First-principles data

crystal	case	method	remark	phonon frequency at 50% thermal conductivity accumulation [THz]	phonon mean free path (MFP) at which cumulative κ reaches 50% of the total [nm]
diamond (carbon)	K substitutional, defect charge +1, spin moment 2 μB, concentration 1·10²⁰ cm⁻³, RTA solution at T = 300 K, neglecting scattering by free electrons and holes	PBEsol (partly with r2SCAN force constants) + T-matrix and Boltzmann transport	the same calculation in r2SCAN missed its lab check on dopants that give free carriers; leaves out scattering by the defect's spin or reorientation; from a small supercell, whose images affect the defect strongly; rough, as it relaxed to another structure than r2SCAN's; that move may be an artifact of one k-point; rough, as its distortion may be an artifact of one k-point	5.1	650
4H-silicon carbide	interstitial Fe, polytype 4H, defect charge +2, defect conc. 1E20/cm3, temp. 300 K, RTA, excl. free-carrier scattering	HSE06 (partly with r2SCAN force constants) + T-matrix and Boltzmann transport	the same calculation in r2SCAN missed its lab check on dopants that give free carriers; the defect's scattering is probably a little low	3.2	1100